Computed values

Q: What does HSE give for AgIn3P2Te2 in P-4m2?
A: The computed lowest direct bandgap is 0.73 eV.

Task: estimate the HSE result for orthorhombic HfCaO<sub>3</sub> in Pnma.
Answer: computed lowest direct bandgap 6.15 eV

Q: What does HSE give for WMg<sub>2</sub>O<sub>5</sub> in Cmcm?
A: The computed lowest direct bandgap is 4.29 eV.

Q: What does HSE06+D3 give for KC<sub>6</sub>O<sub>3</sub>NH<sub>4</sub> in P2<sub>1</sub>/c?
A: The computed lowest direct bandgap is 4.26 eV, the D<sub>calc</sub> is 1.90 g/cm^3 and the E<sub>hull</sub> (compound itself excluded from the hull) is 175 meV per atom.

Q: What does HSE give for FeLi<sub>3</sub>O<sub>3</sub> in Pnma?
A: The computed lowest direct bandgap is 4.38 eV.

Q: What does HSE give for KNaZn3O4 in Cm?
A: The computed lowest direct bandgap is 2.86 eV.

Task: estimate the r2SCAN+U result for Cu<sub>7</sub>BiO<sub>12</sub> in Im-3.
Answer: computed lowest direct bandgap 0.76 eV

Q: What does HSE give for HfY<sub>2</sub>O<sub>5</sub> in Cmcm?
A: The computed lowest direct bandgap is 5.94 eV.